Relaxed structures from a DFT study of CH2NH2 adsorbed on Al/Cu-terminated η2-CuAl(001) (axes b < c < a)

They can include metastable forms and reference structures, such as a clean host or a free molecule. Learned potentials proposed many of the starting structures, and made any amorphous part.

A slab (Al60CCu55H4N), relaxed in rev-vdW-DF2 with the first 80 atoms held:
121
Lattice="11.861 0 0 -5.7262 10.3872 0 0 0 27.5" pbc="T T F"
Al 3.222 1.439 6
Cu 5.719 1.651 6.026
Al -0.295 3.516 6
Cu 2.202 3.728 6.026
Al 8.048 5.594 6
Cu -1.315 5.806 6.026
Al 4.531 7.671 6
Cu 7.028 7.883 6.026
Al 1.013 9.749 6
Cu 3.511 9.961 6.026
Al 8.217 1.863 6.053
Al 4.699 3.94 6.053
Al 1.182 6.018 6.053
Al -2.335 8.095 6.053
Al 6.008 10.173 6.053
Cu 1.074 1.818 7.314
Cu 9.417 3.895 7.314
Cu 5.9 5.973 7.314
Cu 2.382 8.05 7.314
Cu -1.135 10.128 7.314
Cu 10.333 1.429 7.399
Cu 6.815 3.507 7.399
Cu 3.298 5.584 7.399
Cu -0.219 7.662 7.399
Cu -3.737 9.739 7.399
Al 5.745 1.694 8.638
Al 2.228 3.772 8.638
Al -1.29 5.849 8.638
Al 7.054 7.926 8.638
Al 3.536 10.004 8.638
Al 2.954 0.985 8.86
Al -0.563 3.063 8.86
Al 7.78 5.14 8.86
Al 4.263 7.217 8.86
Al 0.745 9.295 8.86
Al 0.163 0.276 9.083
Al 8.507 2.353 9.083
Al 4.989 4.431 9.083
Al 1.472 6.508 9.083
Al -2.046 8.586 9.083
Cu 7.436 0.541 10.321
Cu 3.919 2.618 10.321
Cu 0.401 4.696 10.321
Cu -3.116 6.773 10.321
Cu 5.227 8.851 10.321
Cu 4.834 0.152 10.406
Cu 1.317 2.229 10.406
Cu -2.201 4.307 10.406
Cu 6.143 6.384 10.406
Cu 2.625 8.462 10.406
Al 9.552 0.107 11.668
Cu 0.189 0.319 11.694
Al 2.686 0.531 11.72
Al 6.035 2.185 11.668
Cu 8.532 2.397 11.694
Al -0.832 2.608 11.72
Al 2.517 4.262 11.668
Cu 5.015 4.474 11.694
Al 7.512 4.686 11.72
Al -1 6.34 11.668
Cu 1.497 6.551 11.694
Al 3.995 6.763 11.72
Al -4.518 8.417 11.668
Cu -2.02 8.629 11.694
Al 0.477 8.841 11.72
Cu 7.404 0.486 12.982
Cu 3.886 2.564 12.982
Cu 0.369 4.641 12.982
Cu -3.148 6.718 12.982
Cu 5.195 8.796 12.982
Cu 4.802 0.097 13.067
Cu 1.284 2.175 13.067
Cu -2.233 4.252 13.067
Cu 6.111 6.33 13.067
Cu 2.593 8.407 13.067
Al 0.214 0.362 14.305
Al 8.557 2.44 14.305
Al 5.04 4.517 14.305
Al 1.523 6.595 14.305
Al -1.995 8.672 14.305
Al 5.783 1.766 14.535
Al 2.262 3.836 14.539
Al -1.252 5.917 14.527
Al 3.572 10.087 14.521
Al 7.083 7.934 14.591
Al 2.989 1.042 14.734
Al 7.841 5.161 14.748
Al 4.25 7.267 14.733
Al -0.537 3.106 14.76
Al 0.77 9.344 14.751
Cu -3.826 9.629 15.995
Cu 10.286 1.267 16.1
Cu 6.728 3.383 16.081
Cu 3.222 5.438 16.077
Cu -0.297 7.514 16.063
Cu 5.478 9.243 16.058
Cu 7.694 0.985 16.173
Cu 4.178 3.071 16.191
Cu 0.658 5.109 16.184
Cu -2.872 7.228 16.188
Al 8.931 3.074 17.108
Al 5.448 5.222 17.128
Al 1.898 7.218 17.11
Al -1.631 9.309 17.075
Cu 3.043 1.125 17.229
Cu 4.359 7.39 17.229
Cu 0.834 9.448 17.249
Al 5.513 1.311 17.304
Cu -0.471 3.166 17.277
Al 1.958 3.301 17.285
Cu 7.873 5.338 17.257
Al -1.521 5.457 17.301
Al 3.316 9.608 17.272
Al 0.544 0.803 17.415
Al 6.885 7.701 17.583
H 5.385 9.97 19.177
N -5.461 10.161 19.168
C -4.748 8.834 19.276
H -3.677 9.056 19.399
H 0.458 0.362 19.99
H 6.764 8.315 20.185

A slab (Al60CCu55H4N), relaxed in rev-vdW-DF2 with the first 80 atoms held:
121
Lattice="11.861 0 0 -5.7262 10.3872 0 0 0 27.5" pbc="T T F"
Al 3.222 1.439 6
Cu 5.719 1.651 6.026
Al -0.295 3.516 6
Cu 2.202 3.728 6.026
Al 8.048 5.594 6
Cu -1.315 5.806 6.026
Al 4.531 7.671 6
Cu 7.028 7.883 6.026
Al 1.013 9.749 6
Cu 3.511 9.961 6.026
Al 8.217 1.863 6.053
Al 4.699 3.94 6.053
Al 1.182 6.018 6.053
Al -2.335 8.095 6.053
Al 6.008 10.173 6.053
Cu 1.074 1.818 7.314
Cu 9.417 3.895 7.314
Cu 5.9 5.973 7.314
Cu 2.382 8.05 7.314
Cu -1.135 10.128 7.314
Cu 10.333 1.429 7.399
Cu 6.815 3.507 7.399
Cu 3.298 5.584 7.399
Cu -0.219 7.662 7.399
Cu -3.737 9.739 7.399
Al 5.745 1.694 8.638
Al 2.228 3.772 8.638
Al -1.29 5.849 8.638
Al 7.054 7.926 8.638
Al 3.536 10.004 8.638
Al 2.954 0.985 8.86
Al -0.563 3.063 8.86
Al 7.78 5.14 8.86
Al 4.263 7.217 8.86
Al 0.745 9.295 8.86
Al 0.163 0.276 9.083
Al 8.507 2.353 9.083
Al 4.989 4.431 9.083
Al 1.472 6.508 9.083
Al -2.046 8.586 9.083
Cu 7.436 0.541 10.321
Cu 3.919 2.618 10.321
Cu 0.401 4.696 10.321
Cu -3.116 6.773 10.321
Cu 5.227 8.851 10.321
Cu 4.834 0.152 10.406
Cu 1.317 2.229 10.406
Cu -2.201 4.307 10.406
Cu 6.143 6.384 10.406
Cu 2.625 8.462 10.406
Al 9.552 0.107 11.668
Cu 0.189 0.319 11.694
Al 2.686 0.531 11.72
Al 6.035 2.185 11.668
Cu 8.532 2.397 11.694
Al -0.832 2.608 11.72
Al 2.517 4.262 11.668
Cu 5.015 4.474 11.694
Al 7.512 4.686 11.72
Al -1 6.34 11.668
Cu 1.497 6.551 11.694
Al 3.995 6.763 11.72
Al -4.518 8.417 11.668
Cu -2.02 8.629 11.694
Al 0.477 8.841 11.72
Cu 7.404 0.486 12.982
Cu 3.886 2.564 12.982
Cu 0.369 4.641 12.982
Cu -3.148 6.718 12.982
Cu 5.195 8.796 12.982
Cu 4.802 0.097 13.067
Cu 1.284 2.175 13.067
Cu -2.233 4.252 13.067
Cu 6.111 6.33 13.067
Cu 2.593 8.407 13.067
Al 0.214 0.362 14.305
Al 8.557 2.44 14.305
Al 5.04 4.517 14.305
Al 1.523 6.595 14.305
Al -1.995 8.672 14.305
Al 5.785 1.756 14.538
Al 2.272 3.84 14.535
Al -1.234 5.921 14.52
Al 3.579 10.07 14.526
Al 7.047 7.956 14.59
Al 2.986 1.043 14.734
Al 7.83 5.152 14.733
Al 4.252 7.281 14.749
Al -0.532 3.108 14.751
Al 0.771 9.339 14.76
Cu -3.79 9.607 15.994
Cu 10.242 1.289 16.063
Cu 6.725 3.369 16.077
Cu 3.233 5.447 16.081
Cu -2.893 7.181 16.058
Cu -0.339 7.542 16.1
Cu 7.675 0.965 16.184
Cu 4.19 3.064 16.19
Cu 0.666 5.136 16.172
Cu 5.508 9.283 16.188
Al 0.597 0.988 17.076
Al 8.923 3.068 17.111
Al 5.461 5.215 17.128
Al 1.898 7.227 17.108
Cu 3.034 1.13 17.229
Cu -0.471 3.214 17.249
Cu 7.886 5.306 17.229
Al 5.463 1.23 17.283
Al 2.005 3.383 17.303
Al -1.53 5.464 17.27
Cu 4.392 7.394 17.257
Cu 0.792 9.425 17.276
Al 3.304 9.611 17.3
Al -1.767 9.174 17.413
Al 6.94 7.669 17.583
H -2.201 7.456 19.179
N -2.529 8.436 19.169
C -4.036 8.415 19.276
H -4.36 9.46 19.403
H -2.109 8.893 19.99
H -4.321 7.859 20.185
